Calculations on K2Cu2Te5 [Cmcm, #63] with r²SCAN+rVV10 yield a compression modulus of 28 GPa. With r²SCAN+rVV10, we obtain for La2MgZnTe5 [Cmc2_1, #36] a shortest Zn–Te bond length of 2.60 Å, a shortest Mg–Te bond length of 2.89 Å and a shortest La–Te bond length of 3.24 Å. Calculations on La3CuAl3Ge2 [P-62m] with DFT-r2SCAN yield a CIELAB lightness L* of 80, an a* value of 0.00, a CIELAB b* of 1 and a C* (CIELAB color) of 1. Calculations on AlTeS3 [P21/c] with r²SCAN+rVV10 yield a shortest Al–S bond length of 2.20 Å and a shortest Te–S bond length of 2.38 Å.